First-principles data

We ran r2SCAN on the N–vacancy pair moving on the C sublattice in cubic diamond (carbon) (path: the lowest for long-range travel, charge -1) (remark: a change of spin could lower the barrier; a rival form or path lies close; this method missed its lab check) and found that its ΔP_min, lowest principal value of the transition-state elastic dipole tensor less the orientational average of the ground-state one (P > 0 for expansion) is -19.8 eV, its intermediate principal value of the saddle-point elastic dipole tensor relative to the orientation-averaged ground state (positive = expansive) is -9.7 eV and its ΔP_max, largest principal elastic dipole of the transition state after subtracting the orientation-averaged ground-state dipole (positive for dilatation of the crystal) is 33.6 eV.

When the Ga–vacancy pair moving on the Al sublattice in B3 aluminum arsenide (path: the lowest for long-range travel, charge -3) is calculated with PBEsol (remark: a rival form or path lies close; not checked against measurements), the ΔP_min, lowest principal value of the transition-state elastic dipole tensor less the orientational average of the ground-state one (P > 0 for expansion) is -2.7 eV, the intermediate principal value of the saddle-point elastic dipole tensor relative to the orientation-averaged ground state (positive = expansive) is -0.9 eV and the ΔP_max, largest principal elastic dipole of the transition state after subtracting the orientation-averaged ground-state dipole (positive for dilatation of the crystal) is 3.9 eV.

We ran HSE06 on interstitial vanadium diffusion in CuAu-I ordered InGaAs2 (an ordered alloy, path: the lowest for long-range travel within one plane, charge +2) (remark: an unconfirmed saddle; not checked against measurements) and found that its ΔP_min, lowest principal value of the transition-state elastic dipole tensor less the orientational average of the ground-state one (P > 0 for expansion) is 3.6 eV, its intermediate principal value of the saddle-point elastic dipole tensor relative to the orientation-averaged ground state (positive = expansive) is 5.1 eV and its ΔP_max, largest principal elastic dipole of the transition state after subtracting the orientation-averaged ground-state dipole (positive for dilatation of the crystal) is 6.8 eV.

We ran r2SCAN on interstitial Ge (Ge_i) diffusion in Cu2O (cuprous oxide) (space group Pn-3m) (path: the lowest for long-range travel, charge +2) (remark: a rival form or path lies close; not checked against measurements) and found that its ΔP_min, lowest principal value of the transition-state elastic dipole tensor less the orientational average of the ground-state one (P > 0 for expansion) is -7.3 eV, its intermediate principal value of the saddle-point elastic dipole tensor relative to the orientation-averaged ground state (positive = expansive) is -7.1 eV and its ΔP_max, largest principal elastic dipole of the transition state after subtracting the orientation-averaged ground-state dipole (positive for dilatation of the crystal) is -3.0 eV.